First-principles data

the addition channel of the gas-phase MoOF₄ + N₂H₄ reaction leading to Mo(NH₂NH)(OH)F₄ was studied in transition-state theory with Eckart tunneling on PW6B95-D3(BJ)//ωB97X-D3(BJ) (remark: not checked against measurements; may be far slower at low pressure), where its log10 of the rate constant in cm³ molecule⁻¹ s⁻¹ (100 °C, high-pressure limit) equals -22.2, its log10 of the rate constant in cm³ molecule⁻¹ s⁻¹ (200 °C, high-pressure limit) equals -20.9, its log10 of the rate constant in cm³ molecule⁻¹ s⁻¹ (300 °C, high-pressure limit) equals -19.9 and its log10 of the rate constant in cm³ molecule⁻¹ s⁻¹ (400 °C, high-pressure limit) equals -19.1.
N on O's site in amorphous InGaZnO4 (cooled at 270 K/ps) (at an O site originally bonded to Ga at 1.90 Å, Zn at 1.98 Å, Zn at 2.05 Å, In at 2.19 Å) was studied in hybrid DFT (HSE06) (remark: a learned potential made the glass; not checked against measurements, and a related check on crystals missed; one site in one model), where its reaction energy of filling the O vacancy (negative if favourable) (from ½N2, charge 0 when empty and -1 when filled, Fermi level at the conduction band minimum) equals -0.28 eV and its reaction energy of filling the O vacancy (negative if favourable) (from ½N2, charge +2 when empty and -1 when filled, Fermi level at the conduction band minimum) equals 0.68 eV.
An O atom (in Cl3H2HfO3Sn; bonded to H, Sn and Hf) of the adsorbed product of the step Sn-O-H* + HfCl4 → Sn-O-HfCl3* + HCl (earlier: SnCl4 binds at O-H and loses Cl as HCl, then H2O replaces the grafted group's Cl with OH, releasing HCl (three times)) on (101) face of alpha-cristobalite SiO₂ carrying 4.9 hydroxyls per square nanometre as single silanols (areal coverage of 0.61 per square nanometer) was studied in r²SCAN ΔSCF on r²SCAN+rVV10 geometries (remark: its lab check passed, but had no case like this; the product may have lower forms), where its core-level O 1s binding energy (from the vacuum level of the adsorbate-free surface, calibrated to one measured line) equals 538.54 eV, its core-level O 1s binding-energy shift (relative to the substrate's own line) equals 0.57 eV, its initial-state part of the O 1s shift (relative to the substrate's own line) equals 0.76 eV and its final-state (screening) part of the O 1s shift (relative to the substrate's own line) equals -0.19 eV.
Within PBE0-D3(BJ)/SMD//B3LYP-D4, the cleavage of the Si–N bond by aqueous F⁻ in the Si(OH)₃-NHCH₃ cluster model of SiCN (associative attack at 1 molar etchant, with 3 more water molecules included explicitly) (remark: this method missed its lab check; the change with temperature is unreliable; ωB97M-V's Si-N barriers are far below those from measured etch rates) is found to have a log10 of the Eyring rate per bond in s⁻¹ (80 °C, 1 mol/L of etchant) of 4.5.
N(CH₃)₂ overlayer on θ-CuAl₂(001) with Al termination (A = 1.46 nm²) was studied in rev-vdW-DF2 (remark: the surface itself rearranges; at best metastable in rev-vdW-DF2; may be far too high, as forms that rebuild the surface were set aside), where its work function (6.2 per nm²) equals 2.86 eV.
one Ti atom on free-standing monolayer 1H-MoS2 with two S vacancies, one in each face and as close as they can be, at 2% biaxial tension (where it lands) was studied in r²SCAN+rVV10 (remark: this method missed its lab check), where its distance from the sheet's mid-plane equals 1.75 Å.
Substitutional zinc on the nitrogen site in TiAlN₂ (I4₁/amd, no. 141) (atomically ordered alloy) was studied in RPBE on r²SCAN geometries (remark: not checked against measurements), where its solution energy (against bulk Zn and N2) equals 8.48 eV.
Within HSE06 (partly with r²SCAN force constants) + T-matrix and Boltzmann transport, substitutional sodium on the aluminum site in sapphire (Al₂O₃) (charge state -2, free-carrier scattering neglected, defect concentration 1 × 10²⁰ cm⁻³, directionally averaged) (remark: the same calculation in r2SCAN missed its lab check on dopants that give free carriers; the defect's scattering is probably a little low) is found to have a lattice thermal conductivity at 300 K (with only the defect's force-constant change) of 31.9 W/(m K).
the gas-phase protolysis IrCp(CO)2 + HCOOH → Ir(HCOO)(CO)2 + CpH was studied in ωB97X-D3(BJ), where its reaction entropy at 298 K and 1 bar equals -4.4 J/(mol K) and its zero-point contribution to the reaction enthalpy equals -1.9 kJ/mol.
the reaction Rh(cyclo[CCHCHCHCH])(cod)* → Rh(cod)* + cyclo[CCHCHCHCH]* on Rh(111) (cod: 1,5-cyclooctadiene) was studied in r²SCAN+rVV10//rev-vdW-DF2 (remark: this method puts whole depositions too far uphill; the slab's lower magnetic state isn't used), where its reaction energy (each species adsorbed separately) equals 0.56 eV.
an O vacancy near the interface of amorphous HfO2 on amorphous In2O3 (6.5 Å into the amorphous In2O3 from interface 1, at a site bonded to 4 In) was studied in hybrid DFT (HSE06) (remark: one site in one model; a charge may be bound only by the small cell; this method missed its lab check), where its isotropic In-115 hyperfine coupling of the atom with the most spin (charge state +1) equals 958.1 MHz.
Within r²SCAN on HSE06 geometries, the carbon self-interstitial adjacent to substitutional boron on the carbon site in 4H-SiC (P6₃mc, no. 186) (4H polytype, charge 0, spin 1/2, on the quasi-cubic site of C, about Cs symmetry, nucleus: Si with 3 C at 1.86 to 1.87 Å and 1 B at 1.87 Å, 2.88 Å from the atom with the most spin) (remark: this charge is never the stable one; the isotropic part lacks core polarization) is found to have an isotropic ²⁹Si hyperfine coupling a of -134 MHz and an axial ²⁹Si hyperfine coupling b (A∥ = a + 2b) of -12.8 MHz.
Within r²SCAN+rVV10//rev-vdW-DF2, CH₃CH₂C(O)CHCCHC on Ru(0001) (remark: the same calculation in rev-vdW-DF2 missed its lab check) is found to have a formation energy (against CH4(g), H2O(g) and H2(g)) of 6.03 eV.
Within PBE0-D3(BJ)//ωB97X-D3(BJ), the gas-phase dissociative ionization e⁻ + Si(NMe2)(OMe) → Si(NMe2)⁺ + OCH3 + 2 e⁻ (remark: not checked against measurements) is found to have a thermochemical threshold energy at 0 K of 10.86 eV.
Reacted XeF2 (split into Xe (with no bond to the surface) and 2 × F (on Si)) on amorphous Si₃N₄ (NH₂: 4.3 nm⁻², NH: 4.3 nm⁻²) (areal coverage of 0.86 per square nanometer) was studied in r²SCAN on r²SCAN+rVV10 geometries (remark: one small patch, and a learned potential made the glass; the surface is metastable, as it has a lower form; other products may be lower), where its shift of the vacuum level by the adsorbate (relative to the adsorbate-free surface) equals 0.44 eV.
Within HSE06-D3(BJ)//r²SCAN+rVV10, the reaction GeH4(g) → GeH3* + H* (dissociative adsorption) at the two atoms of one dimer (bare Ge and bare Ge) on otherwise H-covered Ge(001)-2×1 (2.56 nm² cell) (remark: r2SCAN+rVV10 missed its lab check on barriers) is found to have an activation barrier (from the adsorbed state) of 0.66 eV, a transition-state energy (relative to the separated reactants) of 0.19 eV, a reverse barrier of 2.12 eV and an overall barrier (largest rise from any state to a later one) of 0.66 eV.
Within TASK, a stack of h-BN on monolayer WSe2 (heterointerface 2) (remark: the same calculation in HSE06 missed its lab check) is found to have a valence band offset (VBM of monolayer WSe2 less that of h-BN) of 1.31 eV and a conduction band offset (CBM of h-BN less that of monolayer WSe2) of 3.08 eV.
Within DFT (r2SCAN), a substitutional tellurium dopant adjacent to a substitutional boron dopant in Si (charge 0, Cs but nearly C3v symmetry, local vibrational mode: the highest of 2) (remark: a nearby empty level may soften the modes too much) is found to have an isotope shift of the harmonic wavenumber (¹⁰B in place of ¹¹B at the defect's B) of 25.3 cm-1.
Within ωB97M-V//r²SCAN+rVV10, the reaction Li(CO)* + CO(g) → Li(CO)2* at a top Li atom (originally bonded to 5 F) on LiF(100) (cell area 1.18 nm²) (remark: not checked against measurements; a state may be metastable) is found to have a reaction energy of the ligand's uptake of 1.63 eV.
Within r²SCAN with HSE06 band edges, an interstitial phosphorus atom in ZnSe (remark: a lower state may be missing; a charge may not be stable; a further charge may be stable) is found to have a highest stable charge of 3 e.
a free-standing (111) film of 10 cation layers cut from monoclinic (P21/c) Hf0.5Zr0.5O2 (Hf and Zr in alternate planes, bare) was studied in r²SCAN on r²SCAN+rVV10 geometries (remark: not checked against measurements), where its surface energy (mean of both faces) equals 1.41 J/m², its energy relative to the bulk monoclinic (P21/c) phase equals 215.3 meV per cation and its magnitude of the difference between its faces' vacuum levels equals 0.05 eV.
Within r²SCAN+rVV10, the 180° domain wall on (21-30) in wurtzite ZnS (an IDB* with a kink every 2½ cells, whose step moves those kinks, at -2% biaxial strain across the polar axis) (remark: this method missed its lab check) is found to have an expansion across the wall of 9 pm.
Within r²SCAN + Boltzmann transport with electron-phonon scattering, D022 TaNi3 (I4/mmm) (remark: this method missed its lab check) is found to have a phonon-limited resistivity at 295 K (along a) of 8.71 μΩ cm, a phonon-limited resistivity at 295 K (along c) of 11.5 μΩ cm, a phonon-limited resistivity at 295 K (from the conductivity's mean over directions) of 9.48 μΩ cm and an electron mean free path at 295 K, as ρλ over the phonon-limited resistivity of 14.0 nm.
Al₀.₇₅Sc₀.₂₅N with 16.7% cation-site Y doping in the layered-hexagonal (h-BN-type) phase, layers held planar (on a wurtzite-phase (0001) template at +2% epitaxial strain, single quasirandom Al₂₈Sc₁₂Y₈N₄₈ supercell) was studied in DFT (PBEsol) (remark: the same calculation in HSE06 missed its lab check), where its calculated band gap (counting any defect levels) equals 1.25 eV.